Computed values

According to DD-r2SCAN, Nb on Si's site in 4H-SiC (space group P63mc) (in its lowest form at each charge) (remark: not checked against measurements) has a relaxation volume ΔV_rel of the -1 charge state, Fermi energy at the valence band edge of 10.0 Å³, a trace of the relaxation volume tensor for q = -1, EF at the CBM of 9.5 Å³, a dE_f/dε_∥ ((001) biaxial strain, tension positive, charge state -1, EF = E_VBM) of -319 meV/% and a formation energy change per unit tensile strain under [100] uniaxial stress, q = -1, EF at the valence band maximum of -127 meV/%.